Calculated properties

We ran HSE06 on RhNiGe [#216] and found that its atomic volume is 14.2 Å³/atom.
When a full-Heusler TiRu2Ge(110) slab (t_film = 8.5 Å) is calculated with r2SCAN, the surface energy σ is 2.42 J/m².
When the Cl_C defect (next to 3 Ti and 3 V) in Ti4VAl2C3 [#166] (1/12 substitution) is calculated with r2SCAN, the lattice parameter a is 3.064 angstrom, the c lattice constant is 48.20 angstrom, the ⟨d⟩ from the doped site to its 6 NNs is 2.306 angstrom and the lattice volume change on a per-atom basis is 2.178 %.
When the O_i (q = 0) defect in Rh3Cu [#12] (32-atom supercell) is calculated with LDA, the density of states within about 0.4 eV of the Fermi energy is 1.329 states/eV per atom.
We ran r2SCAN on the (10-10) surface of Ca2Mg3Ir [P63/mmc] (5.1 Å film) and found that its mean NN distance is 2.944 angstrom, its slab thickness between the outermost nuclei is 3.253 angstrom and its separation of the closest pair of atoms is 2.769 angstrom.
When a half-Heusler MgPdSb(110) slab [#216] (t_film = 11.1 Å) is calculated with rMGGAC, the work function is 4.32 eV.
We ran SG4 on the V_Zr (q = 0) defect (13-fold site) in Zr2Nb [#129] (24-atom supercell, Nb-rich conditions) (remark: doubtful: it includes the strain energy of another functional's geometry) and found that its ΔEf is 3.05 eV.
We ran HSEsol on the Ni_i (q = 0) defect in SrMoNiP2 [#119] (25-atom supercell) and found that its density of states within about 0.4 eV of the Fermi energy is 0.361 states/eV per atom.
When La6MoO12 [#148] is calculated with SevenNet-l3i5 (machine-learned potential), the GH is 47.91 GPa, the polycrystalline Young's modulus (Hill) is 126.5 GPa, the elastic stiffness coefficient c11 is 179.6 GPa, the elastic stiffness coefficient c12 is 92.09 GPa, the elastic stiffness coefficient c13 is 80.57 GPa and the elastic stiffness coefficient c33 is 189.6 GPa.
We ran SG4 on a Ta8Mo(100) slab [#139] (t_film = 14.7 Å) and found that its theoretical band gap is 0.00 eV.
We ran r2SCAN on the V_Li (q = 0) defect (site 2 of 2) in Li2MgIrO4 [#10] (32-atom supercell) (remark: doubtful: two programs disagree under PBEsol) and found that its total magnetization of the cell is 4.994 μ_B.
We ran HISS on NbB2 [P63/mmc] and found that its atomic volume is 9.7 Å³/atom.
We ran rev-vdW-DF2 on the Sn_S (q = 0) defect (next to 1 Pt and 2 Sn) in SnPtS2Te2 [#6] (supercell size: 24 atoms, reference: pure elements) (remark: doubtful: it includes the strain energy of another functional's geometry) and found that its ΔEf is 1.13 eV.
When ordered LaNiGe0.5Si0.5 [#187] is calculated with r2SCAN, the atomic volume is 20.9 Å³/atom.
When the Al_Ga defect (5-fold site) in Ca2Ir4ZnGa3 [#115] (doped with 16.7% aluminum) is calculated with r2SCAN, the lattice parameter a is 4.250 angstrom, the c lattice constant is 10.01 angstrom, the ⟨d⟩ from the doped site to its 5 NNs is 2.446 angstrom and the lattice volume change on a per-atom basis is 0.335 %.
We ran LDA on a two-dimensional crystal of C3NH5Br [#2] (thickness of 2 layers) and found that its theoretical band gap is 3.70 eV.